DFT results

(010) PtRuHo2 surface (Immm); RPBE (remark: on (010), nearest to Ru); barrier to splitting gaseous N2 in RPBE 0.54 eV; barrier to splitting adsorbed N2 in RPBE 1.53 eV; transition-state energy for splitting N2 in RPBE 0.54 eV; energy of N2's fragments side by side in RPBE -0.76 eV
LaFeSi (P4/nmm); r2SCAN; density 5.97 g/cm³; energy above competing phases 62 meV/atom; cohesive energy 4.90 eV/atom; states at Fermi level 0.74 per eV per atom